When LaIr₃ (R-3m) is calculated with DFT-PBE, the incompressibility is 185 GPa.
We ran DFT-PBE on Ir₉Cu (R-3m) and found that its incompressibility is 320 GPa.
When Zr₄IrTe₃ (P-6m2) is calculated with DFT-r2SCAN, the incompressibility is 100 GPa.
When CeRu₂Si₂ (I4/mmm) is calculated with DFT-r2SCAN, the incompressibility is 138 GPa.
We ran DFT-r2SCAN on Cs₂ZnMnF₆ (Fm-3m) and found that its incompressibility is 75 GPa.
We ran r2SCAN+rVV10 on Tl₃Bi₂O₄Br₃ (P4/mmm) and found that its incompressibility is 52 GPa.
When RbRhOF₄ (C2/m) is calculated with r2SCAN+rVV10, the incompressibility is 47 GPa.
We ran DFT-PBE on Pd5In6 (P4/mmm) and found that its incompressibility is 98 GPa.
When YNi₂ (P6/mmm) is calculated with DFT-PBE, the incompressibility is 104 GPa.
When Zn₃PtS₄ (Pm-3m) is calculated with DFT-r2SCAN, the incompressibility is 114 GPa.
We ran r2SCAN+rVV10 on Rb₂SnTeO₆ (P-31c) and found that its incompressibility is 75 GPa.
We ran DFT-PBE on ReIr3 (Pm-3m) and found that its incompressibility is 361 GPa.